L12-ordered Fe₃Pt by PBE => density of states within about 0.2 eV of the Fermi energy 1.086 states/eV per atom, mean Fermi speed 2.932 10⁵ m/s, DOS spin polarization near EF -66.01 %, maximum local spin moment 2.788 Bohr magnetons [experimental value: ordered moment 2.7 μB (Cu3Au type, for Fe, 4.2 K, atomically ordered)]
copper(110) slab, film thickness 6.3 Å by PBEsol (remark: doubtful) => density of states within about 0.2 eV of the Fermi energy 0.281 states/eV per atom
Ir1 O4 Sn1(100) slab (Cmmm), film thickness 13.3 Å by PBE => density of states within about 0.2 eV of the Fermi energy 0.503 states/eV per atom, DOS spin polarization near EF -13.04 %, maximum local spin moment 0.410 Bohr magnetons
L10 NiFe (P4/mmm), (110) surface, 7.0 Å film by r²SCAN => density of states within about 0.2 eV of the Fermi energy 0.886 states/eV per atom, DOS spin polarization near EF -72.51 %, maximum local spin moment 3.239 Bohr magnetons
Au1 Cu2 Sn1(100) slab (Ama2), film thickness 4.3 Å by PBE => density of states within about 0.2 eV of the Fermi energy 0.408 states/eV per atom
Ge1 Ni1 Pd1(001) slab (P4/nmm), film thickness 18.6 Å by PBEsol => density of states within about 0.2 eV of the Fermi energy 0.173 states/eV per atom
Co1 Fe1(101̄0) slab (R3̄m), film thickness 5.7 Å by PBE => density of states within about 0.2 eV of the Fermi energy 1.072 states/eV per atom, DOS spin polarization near EF -68.33 %, maximum local spin moment 2.849 Bohr magnetons
TaN (P-62m), (10-10) surface, 16.3 Å film by LDA => density of states within about 0.2 eV of the Fermi energy 0.232 states/eV per atom
Ga3 Pt2(0001) slab (P3̄m1), film thickness 5.2 Å by WC => density of states within about 0.2 eV of the Fermi energy 0.404 states/eV per atom
calcium, (110) film, thickness ≈ 14 Å, Sr substituted for the outermost Ca by AM05 => density of states within about 0.2 eV of the Fermi energy 1.430 states/eV per atom
Cr1 Fe2(101̄0) slab (P3̄m1), film thickness 13.7 Å by r²SCAN (remark: doubtful) => density of states within about 0.2 eV of the Fermi energy 0.839 states/eV per atom, DOS spin polarization near EF 15.23 %, maximum local spin moment 2.703 Bohr magnetons
CrSi (P213), (001) surface, 6.9 Å film by PBE (remark: doubtful) => density of states within about 0.2 eV of the Fermi energy 0.766 states/eV per atom, DOS spin polarization near EF 11.80 %, maximum local spin moment 1.791 Bohr magnetons
MoTe2 (P21/m), sheet, 2 layers by LDA (VWN) => density of states within about 0.2 eV of the Fermi energy 0.318 states/eV per atom
As3 Sn4 (R3̄m) by r²SCAN (remark: doubtful) => density of states within about 0.2 eV of the Fermi energy 0.329 states/eV per atom
Ni2GeSi (P21/m), (010) surface, 6.7 Å film by PBE => density of states within about 0.2 eV of the Fermi energy 0.427 states/eV per atom
TiFeSb, (110) film, about 8 Å thick, with Zn for the outermost Ti by LDA => density of states within about 0.2 eV of the Fermi energy 0.955 states/eV per atom, DOS spin polarization near EF -22.66 %, maximum local spin moment 0.726 Bohr magnetons